First-principles data

Within PET-OMat-S (machine-learned potential), Zr2Nb2CrC5 in R-3m is found to have an elastic constant C44 of 175.4 GPa, a Poisson's ratio (Hill average) of 0.227, a longitudinal speed of sound in a polycrystal of 8.173 km/s, a transverse speed of sound in a polycrystal of 4.857 km/s and an elastic Debye temperature of 709.6 K.
Ga1 In1 S2 in P-6m2, hexagonal was studied in MACE-MPA-0+D3(BJ) (machine-learned potential), where its elastic constant C44 equals 6.50 GPa.
Al (aluminum) in Fm-3m, cubic was studied in PBE, where its elastic constant C44 equals 39.83 GPa. As measured, it has a C44 of 28.5 GPa (cubic, single crystal, 298 K).
Bi6 Se1 Te5 in P3m1, trigonal was studied in PET-OMAD-S+D3(BJ) (machine-learned potential), where its elastic constant C44 equals 39.00 GPa.
Within MACE-MPA-0 (machine-learned potential), In1 La1 Se1 Te1 in R3m, rhombohedral is found to have an elastic constant C44 of 19.06 GPa, a Poisson's ratio (Hill average) of 0.257, a longitudinal speed of sound in a polycrystal of 3.214 km/s, a transverse speed of sound in a polycrystal of 1.838 km/s and an elastic Debye temperature of 185.4 K.
Within PET-OMat-S (machine-learned potential), Ir1 Pd1 Si1 in P-62m, hexagonal is found to have an elastic constant C44 of 89.70 GPa, a Poisson's ratio (Hill average) of 0.392, a longitudinal speed of sound in a polycrystal of 4.702 km/s, a transverse speed of sound in a polycrystal of 1.984 km/s and an elastic Debye temperature of 274.2 K.
Ni4 Se1 Te3 in P-6m2, hexagonal was studied in MACE-MPA-0 (machine-learned potential), where its elastic constant C44 equals 19.89 GPa, its Poisson's ratio (Hill average) equals 0.379, its longitudinal speed of sound in a polycrystal equals 4.083 km/s, its transverse speed of sound in a polycrystal equals 1.803 km/s and its elastic Debye temperature equals 231.3 K.
AlTaO4 in I-4m2 was studied in MACE-MPA-0 (machine-learned potential), where its elastic constant C44 equals 66.50 GPa, its Poisson's ratio (Hill average) equals 0.319, its longitudinal speed of sound in a polycrystal equals 6.532 km/s, its transverse speed of sound in a polycrystal equals 3.370 km/s and its elastic Debye temperature equals 493.3 K.